Zr18.18Al18.18O63.64 glass, phosphorus substituting for aluminum (P(Al)) by HSE06 (remark: this method missed its lab check; a learned potential made the glass) => standard deviation over sites of the vertical level above valence band (charge 0 to +1) 0.38 eV, standard deviation over sites of the vertical level above valence band (charge -1 to 0) 0.62 eV